{"formula": "Ag3 Bi1 Mg2 O6", "sg": "C2/m", "xc": "DFT (LDA)", "formation energy [eV per atom]": -1.33}
{"formula": "Ba1 Cu2 S3 Se1 Si1", "sg": "P1", "xc": "DFT-HSE06", "calculated lowest direct bandgap [eV]": 2.478}
{"formula": "Cu1 O4 Sr2 Zn1", "sg": "P4/mmm", "case": "under biaxial strain of -1% in the (001) plane", "xc": "DFT-r2SCAN", "ε⊥ (normal to the (001) plane) [%]": 0.485}
{"formula": "CrFe2Pd2", "sg": "I4/mmm", "xc": "DFT-r2SCAN", "remark": "doubtful; without LO-TO splitting", "highest Γ-point phonon frequency [1/cm]": 252}
{"formula": "K1 Rh1 Se2", "sg": "P-3m1", "xc": "MACE-MPA-0 (machine-learned potential)", "bulk modulus B [GPa]": 47}
{"formula": "Mg1 Pd2 Sc3", "sg": "P4/mmm", "xc": "DFT-HSE06", "N(E) within ~0.2 eV of EF [states/eV per atom]": 0.553}
{"formula": "ordered Cs0.5Li0.5CuBr2", "sg": "I222", "xc": "MACE-MPA-0+D3(BJ) (machine-learned potential)", "formation energy [eV per atom]": -1.13}
{"formula": "NbRh3Al2", "sg": "P4/mmm", "case": "on the lattice of NbRh3Ga2", "xc": "DFT-r2SCAN", "N(E) within ~0.2 eV of EF [states/eV per atom]": 0.320}
{"formula": "Zr8CuRuRh2", "sg": "I4/mmm", "xc": "DFT-HSE06", "average volume per atom [Å³ per atom]": 19.1}
{"formula": "ordered Mo0.5W0.5SiC2", "sg": "P3m1", "xc": "DFT-r2SCAN", "average volume per atom [Å³ per atom]": 11.5}
{"formula": "ZrTi3Co4Si4", "sg": "I4mm", "xc": "SevenNet-0 (machine-learned potential)", "remark": "doubtful: it relaxed to a cell whose proportions differ from the given one's by over 8%", "speed of sound (shear waves, polycrystal) [km/s]": 2.444, "elastic-constant Debye temperature TD [K]": 342.9}
{"formula": "As7 Ga6 In1", "sg": "R3m", "xc": "DFT-PBEsol", "elastic stiffness coefficient c44 [GPa]": 34.76, "Poisson's ratio (Voigt–Reuss–Hill average)": 0.252, "hardness (Vickers, empirical estimate) [GPa]": 5.919, "speed of sound (longitudinal, polycrystalline) [km/s]": 4.701, "speed of sound (shear waves, polycrystal) [km/s]": 2.706, "elastic-constant Debye temperature TD [K]": 312.6}
{"formula": "Ge1 In1 Sb1 Se1", "sg": "P3m1", "xc": "SevenNet-l3i5+D3(BJ) (machine-learned potential)", "remark": "without LO-TO splitting", "highest Γ-point phonon frequency [1/cm]": 225}
{"formula": "ordered Sn0.25Si0.75", "sg": "Imm2", "case": "uniaxial strain ε = +1.6% along [001]", "xc": "GFN1-xTB (tight binding)", "remark": "without LO-TO splitting", "highest Γ-point phonon frequency [1/cm]": 453}
{"formula": "Ti2Pt2Ni2InAl", "sg": "P-4m2", "case": "+1% uniaxial strain along [001]", "xc": "r²SCAN+rVV10", "calculated bandgap [eV]": 0.00}
{"formula": "Au2Al", "sg": "Fm-3m", "xc": "optB88-vdW", "N(E) within ~0.2 eV of EF [states/eV per atom]": 0.341, "avg. Fermi velocity vF [10⁵ m/s]": 12.76}